Calculated properties

At the DFT (PBEsol) level, SrHfSi3O9 (P-6c2) shows a conduction-band effective mass of 0.49 m_e.

At the DFT (r2SCAN) level, Y3NbO7 (Cmmm) (pressurized to 10 GPa) (remark: doubtful) shows a conduction-band effective mass of 0.92 m_e.

According to DFT (PBE), In4GaAl3N8 (Cm) has a conduction-band effective mass of 0.13 m_e.

At the rev-vdW-DF2 level, ordered Sn0.25Ge0.75Se (Pm) (+1.5% (001) biaxial strain, out-of-plane dimension fixed) (remark: doubtful) shows a conduction-band effective mass of 0.37 m_e.

According to PW91, AlSb ((001) in-plane biaxial strain of +3%) (remark: doubtful: the result may have an error that comes from the set-up or the analysis) has a conduction-band effective mass of 0.32 m_e. Measurements on unstrained AlSb (zincblende, F-43m) find an electron mass of 0.39 m_e.

According to DFT (PBE), Sc2Si3N4O3 (P-42_1m) (remark: doubtful) has a conduction-band effective mass of 1.15 m_e.

According to DFT (r2SCAN), NiCO3 (R-3c) (uniaxially strained by -1% along [11-20]) (remark: doubtful) has a conduction-band effective mass of 4.84 m_e.

At the DFT (PBEsol) level, PbLaScO4 (I4mm) shows a conduction-band effective mass of 0.49 m_e.

At the DFT (PBEsol) level, Li2CdSiO4 (C2/m) ((001) in-plane biaxial strain of -1.2%) shows a conduction-band effective mass of 0.45 m_e.

At the DFT (LDA) level, ZrMoO5 (I4mm) (at 8 GPa) shows a conduction-band effective mass of 0.38 m_e.

At the DFT (PBEsol) level, KAsGeO (R3m) shows a conduction-band effective mass of 0.36 m_e.

According to TPSS, double perovskite LiLa2RuO6 has a conduction-band effective mass of 1.49 m_e.

According to DFT (PBE), a two-dimensional structure of Sb2Se2Te (uniaxially strained in-plane by +1.5%, normal to a shortest lattice vector) has a conduction-band effective mass of 0.10 m_e.

According to DFT (PBE), Sc2InGaO6 (R3) (-3% uniaxial strain along [0001], other dimensions held) has a conduction-band effective mass of 0.40 m_e.

According to DFT (PBEsol), LaSbSc2O6 (R32) (pressurized to 8 GPa) has a conduction-band effective mass of 0.41 m_e.

At the DFT (PBEsol) level, YAlO3 (R32) shows a conduction-band effective mass of 0.46 m_e.